First-principles data

r²SCAN run on ZrTiCr₂N₄ (P2/m, no. 10) (remark: doubtful: it includes the strain energy of another functional's geometry) finished: energy of formation = -1.34 eV per atom
GGA-PBEsol run on La₂YLuO₆ (P3m1, no. 156), ordered P3m1 structure with 10% unlike-atom pairs (remark: doubtful: it includes the strain energy of another functional's geometry) finished: energy of formation = -3.47 eV per atom
GGA-PBEsol run on CaCd₂PSb (P3m1, no. 156) finished: energy of formation = -0.48 eV per atom
r²SCAN run on ordered Si₀.₅Ge₀.₂₅Sn₀.₂₅ (P3m1, no. 156) finished: energy of formation = 0.14 eV per atom
r²SCAN run on HfTiGe₂O₈ (I4̄m2, no. 119) (remark: doubtful: it includes the strain energy of another functional's geometry) finished: energy of formation = -2.61 eV per atom
MACE-MPA-0 (machine-learned potential) run on GdScSi₄ (I4̄m2, no. 119) finished: energy of formation = -0.47 eV per atom
GGA-PBEsol run on K₃Br₂I (I4/mmm, no. 139) finished: energy of formation = -1.76 eV per atom
GGA-PBEsol run on 6H-ZnS, initial symmetry P63mc, configuration 2 finished: energy of formation = -0.90 eV per atom [experiment: ZnS (phase not stated): formation enthalpy = -206 kJ/mol (298 K)]